First-principles data

α-cristobalite SiO2(101) with 4.9 single silanols per nm², reaction O-H* + Mo(NtBu)2(NMe2)2 → O-Mo(NtBu)2(NMe2)* + HNMe2 (first ligand exchange), 1.63 nm² cell / rev-vdW-DF2//r2SCAN+rVV10 (remark: r2SCAN+rVV10 missed its lab check on barriers; no saddle was found; the barrier from the intact adsorbed state is unknown) / overall barrier (largest rise from any state to a later one, desorption included) 0.39 eV
gallium zinc oxide (amorphous, 2 Ga per 1 Zn), O atom (bonded to 2 Ga and 2 Zn; to 2 Ga and 1 Zn without the defect; 3.64 Å from the defect) at an O vacancy holding one H (charge -1; as H on metal; the missing O was bonded to 2 Ga and 1 Zn; nearest metals Ga at 1.3 Å, Ga at 2.0 Å, Zn at 2.1 Å, Ga at 3.1 Å and Ga at 3.3 Å) / DFT (r2SCAN) (remark: such values missed their lab check; a learned potential made the glass; metals trap two of the electrons, and in HSE06 such forms are almost never as stable as charge +1) / quadrupole coupling C_Q of ¹⁷O 3.01 MHz / field-gradient asymmetry η 0.32
ML MoS₂, one impact of a neutral 25 eV He atom, incident along the normal, aimed at a point 0.1 Å from the highest Mo atom, on a line that passes 1.77 Å from S at the top and 1.80 Å from S at the top, slab at 0 K, depths below the host's highest atom, negative above it / r2SCAN molecular dynamics (remark: one trajectory, not a mean) / depth of the projectile (at 0.4 fs) -2.37 Å / depth of the projectile (at 2.3 fs) -1.72 Å / depth of the projectile (at 4.2 fs) -1.07 Å / depth of the projectile (at 6.1 fs) -0.43 Å / depth of the projectile (at 8.3 fs) 0.22 Å / depth of the projectile (at 10.2 fs) 0.58 Å
the gas-phase reaction cyclo[C(O)CH2CHCHCHCHCHCH] → cyclo[C(O)CHCHCHCHCHCHCH] + H / a collision-limit estimate on CCSD(T)//PBE0-D3(BJ) with Lindemann falloff (remark: not checked against measurements; a species has a lower, rearranged form) / log10 of an upper bound on the rate constant in s⁻¹ (300 °C, in 100 Pa of N2) -16.9
gas-phase oxidative addition of Si₂H₆ to Ir(CH₂CHCH₂)(CO)₂ to form Ir(CH₂CHCH₂)(SiH₃)₂(CO)₂ / PBE0-D3(BJ)//ωB97X-D3(BJ) (remark: the same calculation in ωB97M-V missed its lab check on transition metals' reaction enthalpies) / reaction enthalpy at 298 K -113.9 kJ/mol
dissociation of BHF₂ into BHF and F in the gas phase / PBE0-D3(BJ)//ωB97X-D3(BJ) (remark: not checked against measurements) / bond dissociation energy at 0 K 7.23 eV
fourth intermediate in the aqueous cleavage of the Si-N bond of Si(NHSiH3)2F-NHSiH3 (a cluster model of silicon nitride) by F⁻, 3 further explicit waters, etchant at 1 mol/L, associative path; at this point: adduct / B3LYP-D4/C-PCM / Si-N distance (bond to the leaving group) 2.142 Å / Si-O distance (new bond) 1.750 Å / angle between the new bond and the bond to the leaving group 86 degrees
gas-phase dissociative electron attachment e⁻ + AsH2(SMe) → AsH2⁻ + SMe / r2SCAN-D4//ωB97X-D3(BJ) (remark: not checked against measurements) / thermochemical threshold energy at 0 K 1.20 eV
reaction Ir(CH2CHCH2)(CO)3(g) + Al(C2H5)3(g) → IrAl(s) + 5/6 CH3CHCH2(g) + 13/4 C2H4(g) + 3 CO(g) + H2(g) / RPBE//rev-vdW-DF2 (remark: this method missed its lab check, putting depositions too far uphill) / electronic reaction energy 1.85 eV / reaction free energy with each gas at 1 bar (200 °C) -2.57 eV / reaction free energy with each gas at 1 bar (300 °C) -3.38 eV / reaction free energy with each gas at 1 bar (400 °C) -4.19 eV
molybdenum disilicide (I4/mmm), Pt impurity, chemical potentials bounded by the elemental phases or spontaneous vacancy formation, competing compounds not considered / optB86b-vdW on r2SCAN geometries (remark: the same calculation in r2SCAN missed its lab check; may not be converged with the cell's size; this route is in doubt) / equilibrium activation energy of diffusion by Mo vacancies, from its most stable site (Mo-rich) 9.74 eV / equilibrium activation energy of diffusion by Si vacancies, from its most stable site (Mo-rich) 2.15 eV / equilibrium activation energy of diffusion by Mo vacancies, from its most stable site (Si-rich) 7.82 eV / equilibrium activation energy of diffusion by Si vacancies, from its most stable site (Si-rich) 4.36 eV
Ba-substituted perovskite SrTiO₃ (3 Ba on Sr sites per 4 formula units), lowest arrangement found, (111) film at -2% biaxial strain, space group Pm, pseudocubic axes a ≤ b ≤ c, single domain at 0 K and fixed strain / DFT (LDA) (remark: the same calculation in r2SCAN+rVV10 missed its lab check; functionals disagree over twofold along one direction; functionals disagree on how polar it is; for one orientation of the dopants; the cell is polar, so this may be a frozen ferroelectric's response; omits the quantum motion that keeps real SrTiO3 non-polar) / lowest principal static permittivity 246 / middle principal static permittivity 264 / highest principal static permittivity 340
amorphous InGaZnO4 of low density (4.75 g/cm³), O atom (neighbours Zn at 1.89 Å (which has 4 O), Zn at 2.01 Å (4 O), In at 2.07 Å (5 O)), defect-free, quenched sample 7 / DFT (r2SCAN) (remark: not checked against measurements; a learned potential made the glass) / initial-state O 1s binding-energy shift (relative to its element's mean in the defect-free film) -0.37 eV
gas-phase dissociation InH2(NEt2)⁻ → InH(NEt2) + H⁻ / ωB97M-V//ωB97X-D3(BJ) (remark: not checked against measurements) / dissociation energy at 0 K 2.76 eV
monoclinic hafnia, phosphorus dopant on an oxygen site, 3-fold Hf-coordinated O site, mean distance 2.08 Å, total magnetic moment 1 μB for q = +6 and 0 μB for q = +5, metastable configuration for q = +5 / DFT (r2SCAN) (remark: it has rearranged away from the named sites; one charge is never the lowest (negative U); an unsure charge correction; such values missed their lab check) / relaxation energy (charge +5, from the geometry of charge +6) 2.09 eV
bond scission of adsorbed SiCl₃OH that gives SiCl₃* and OH* on Si-terminated WSi₂(112) with the tetragonal crystal structure / harmonic transition-state theory on RPBE//rev-vdW-DF2 (remark: the saddle is mainly another motion than the bond's breaking; the reactant is unbound in this method, so this means little) / log10 of the forward rate constant in s⁻¹ (200 °C) 3.5 / log10 of the forward rate constant in s⁻¹ (300 °C) 5.0 / log10 of the forward rate constant in s⁻¹ (400 °C) 6.0
Σ33 (554)[1-10] symmetric tilt grain boundary in fcc Cu / DFT (r2SCAN) (remark: this method missed its lab check) / grain boundary energy 0.562 J/m² / excess volume per area 0.22 Å
dissociative attachment process e + FeF(CO)₂ → F + Fe(CO)₂⁻ in the gas phase / r2SCAN-D4//ωB97X-D3(BJ) (remark: not checked against measurements; a ground state's spin is unsure) / thermochemical threshold energy at 0 K 4.03 eV
gas-phase dissociative electron attachment e⁻ + TeMe(CF3) → TeMe⁻ + CF3 / ωB97M-V//ωB97X-D3(BJ) (remark: not checked against measurements) / thermochemical threshold energy at 0 K 0.65 eV
indium zinc oxide (amorphous, 1 In per 5 Zn), O atom (bonded to 4 Zn; 3.40 Å from the defect) at an O vacancy (charge +2; the missing O was bonded to 4 Zn; nearest metals Zn at 2.1 Å, Zn at 2.5 Å, Zn at 2.6 Å, Zn at 2.7 Å and Zn at 3.7 Å) / HSE06 on r2SCAN geometries (remark: such values missed their lab check; a learned potential made the glass; includes a lasting rearrangement of the glass) / quadrupole coupling C_Q of ¹⁷O -2.64 MHz
SiMe3(OMe) adsorbed on hydroxylated monoclinic ZrO2(-111), with 4.5 bridging OH per nm², coverage 0.75 per nm², intact / rev-vdW-DF2//r2SCAN+rVV10 (remark: not checked against measurements; a bond of the surface opens) / adsorption energy (negative if bound) -0.87 eV
W(NtBu)2(NMe2)2 adsorbed on Si(111), with one CH3 on each top Si atom, adsorbed as the whole molecule, 0.65 per square nanometre / ωB97M-V//r2SCAN+rVV10 (remark: not checked against measurements) / adsorption energy (negative if bound) -0.73 eV
niobium trialuminide (I4/mmm), (100) facet, axes: 3.8 × 3.8 × 8.6 Å / r2SCAN+rVV10//rev-vdW-DF2 (remark: not checked against measurements) / work function 4.45 eV
Ru(0001) with 4.0 Cl per nm² on its terrace, etch step *RuO + *Cl → RuOCl(g) (the Ru is an adatom, and takes Cl from the terrace), 1.01 nm² cell / transition-state theory on rev-vdW-DF2//r2SCAN+rVV10 (remark: not checked against measurements; a higher saddle may lie on the way; the products lie above the transition state) / log10 of the rate constant of crossing the barrier in s⁻¹ (25 °C) 5.7 / log10 of the rate constant of crossing the barrier in s⁻¹ (250 °C) 8.7 / log10 of the rate constant of crossing the barrier in s⁻¹ (600 °C) 10.3
O vacancy with added F near the amorphous Al₂O₃/amorphous In₃GaZn₂O₈ interface, 6.7 Å from interface 2 on the amorphous In₃GaZn₂O₈ side / hybrid DFT (HSE06) (remark: one site in one model) / net spin moment (charge state +1) 0.00 μB / length of the F atom's shortest bond, to In (charge state +1) 2.119 Å / intrinsic atomic orbital (IAO) charge of the F atom (charge state +1) -0.51 e
amorphous phase of In-Ga-Zn-O with 1:1:2 cation stoichiometry, Ga atom (bonded to 6 O at 1.92 to 2.17 Å), defect-free quenched configuration #2 / DFT (r2SCAN) (remark: such values missed their lab check; a learned potential made the glass) / quadrupole coupling C_Q of ⁷¹Ga -8.5 MHz / field-gradient asymmetry η 0.83
clean (110) facet of Mo, HfCl4 adsorbed on a full inhibitor layer of acetylacetone (enol) (bound by Hacac → C5H7O2* + ½ H2; 3.3 per nm²), 1.54 nm² of surface per supercell / optB88-vdW//r2SCAN+rVV10 (remark: not checked against measurements) / molecular adsorption energy (negative if bound) -0.60 eV
clean (110) surface of NiAl, surface Ni atom (bonded to 6 Al and 3 Ni, and to N of the adsorbate; 0.1 Å below the adsorbate-free surface's top heavy atom) beside intact adsorbed N2O, coverage 1.08 × 10¹⁴ cm⁻² / r2SCAN+rVV10 (remark: at best metastable, as a reacted form is lower) / shortest bond length Ni-Al 2.36 Å / longest bond length Ni-Al 2.73 Å / shortest bond length Ni-Ni 2.72 Å / longest bond length Ni-Ni 2.82 Å / bond length Ni-N (to the adsorbate) 1.92 Å
Mg₂TiIr₅B₂ (P4/mbm), at the r2SCAN equilibrium geometry / HSE06 + Boltzmann transport with a constant mean free path (remark: not checked against measurements) / transverse orbital magnetoresistance Δρ/ρ (averaged over three axes, with field times mean free path at 100 T nm) 2.5 % / transverse orbital magnetoresistance Δρ/ρ (averaged over three axes, with field times mean free path at 1000 T nm) 60 % / longitudinal orbital magnetoresistance Δρ/ρ (averaged over three axes, with field times mean free path at 100 T nm) 0.95 % / longitudinal orbital magnetoresistance Δρ/ρ (averaged over three axes, with field times mean free path at 1000 T nm) 20 %
peroxide center from intrinsic hole trapping (q = +2) in amorphous indium-gallium-zinc oxide with a metal atom ratio of 5:1:6, on atoms within a few Å of an O site at the top of the valence band, originally bonded to Ga at 1.88 Å, Zn at 2.00 Å, In at 2.15 Å, Zn at 2.17 Å / HSE06 (relaxed in HSE06) (remark: a learned potential made the glass; not checked against measurements, and a related check on crystals missed; one site in one model; includes a lasting rearrangement of the glass) / effective correlation energy U -1.22 eV
Ga vacancy with added 3 H near the interface of amorphous SiO2 on amorphous InGaZnO4 (model 2), 2.4 Å from interface 1 on the amorphous InGaZnO₄ side / DFT (r2SCAN) (remark: one site in one model; a metastable level in HSE06; the glass itself may hold the carrier; includes a wider rearrangement of the stack; an unsure charge correction; the same calculation in HSE06 missed its lab check) / transition level above valence band of amorphous InGaZnO4 (+4/+3) 0.44 eV / transition level above valence band of amorphous InGaZnO4 (+3/+2) 0.04 eV
HfO₂ on Si(110) with an interfacial SiO₂ layer, Hf atom (bonded to 5 O at 1.91 to 2.16 Å; 1.8 Å into the amorphous HfO2 from the SiO2/HfO2 interface nearest the channel's lower face) in a stack / hybrid DFT (HSE06) (remark: one small model of the interface) / intrinsic-atomic-orbital (IAO) charge of Hf (ground state) 1.69 e
titanium disilicide (Fddd), (110) facet, C54 phase, lattice parameters b < a < c, slab thickness 16.5 Å, relaxed with 1×1 periodicity, interlayer distance at the cut 0.72 Å, each side terminated by Si, for Si lying 1.49 Å beneath the highest surface atom / DFT (r2SCAN) (remark: r2SCAN probably overstates the clean faces' magnetism) / outward displacement from the bulk site -0.08 Å / lateral displacement from the bulk site 0.14 Å / Bader charge -0.67 e / shortest Si-Si distance 2.425 Å